Simulation summary

* wurtzite gallium(III) nitride, platinum incorporated on the gallium sublattice, charge 0, spin 3/2, about C3v symmetry, nucleus: Ga with 4 N at 1.93 to 1.95 Å, 3.2 Å from the atom with the most spin, mean of 3 alike: DD-PBE0 on HSE06 geometries (remark: the sign means little, as η is near 1) C$_Q$(⁶⁹Ga) 4.73 MHz
* beta-Ga2O3 (C2/m), interstitial C, charge +3, spin 1/2, about Cs symmetry, nucleus: Ga with 6 O at 1.91 to 2.11 Å, 4.84 Å from the atom with the most spin, mean of 2 alike: HSE06 (remark: this charge is never the stable one) C$_Q$(⁶⁹Ga) 12.4 MHz, asymmetry of the EFG tensor 0.51, spin density integrated over the atom's Voronoi cell 0.002 electrons, PAW-sphere s spin population of the atom 0.001 electrons, p-orbital spin population in the atom's PAW sphere 0.001 electrons
* InGaZnO4 (P2/m), Hf on In's site next to a vacancy of Zn, Ga and Zn ordered in rows, charge 0, spin 1/2, on the In site with 6 O at a mean 2.19 Å, about C1 symmetry, nucleus: Ga with 4 O at 1.84 to 1.88 Å, 2.42 Å from the atom with the most spin: r2SCAN on HSE06 geometries (remark: this charge is never the stable one; the sign means little, as η is near 1) C$_Q$(⁶⁹Ga) 13.7 MHz